First-principles data

DFT (PBEsol) predicts that cubic Laves phase ZrW2 (under uniaxial strain of +2.4% in the [111] direction, other dimensions fixed) has a density of electronic states g(E) within roughly 0.2 eV on either side of the Fermi level of 0.461 states/eV per atom, a strain-induced change in total energy of 10.81 meV/atom and an axial stress under uniaxial loading (tensile positive) of 8.119 GPa.

DFT (PBE) gives alpha-Sn [Fd-3m] a density of electronic states g(E) within roughly 0.2 eV on either side of the Fermi level of 0.082 states/eV per atom.